First-principles data

crystal, space group, case, lab value, theory, IP [eV]
hexagonal diamond Si, P63/mmc, "(11-20) surface, 3.8 Å film, hydrogen-capped", -, DFT (PBEsol), 5.64
tetragonal lithium hydroxide (LiOH), No. 129, "2D form, layer count 1", -, PBE+D3(BJ), 5.12
rock-salt barium sulfide, No. 225, "(110) surface plane, 20.2-Å-thick slab", "BaS (cubic, Fm-3m): ionisation energy = 4.9 eV (298 K, photoelectric threshold)", revPBE+D3, 3.15
NaCuSe, P4/nmm, "(100) surface, 4.0 Å film", -, DFT (PBEsol), 2.73